Simulation summary

At the r2SCAN level, the (100) surface of Ba3Au4In4 (Immm) (ending in Ba3Au4In4 over Ba3Au4In4) shows a γ_surf of 0.8 J/m2.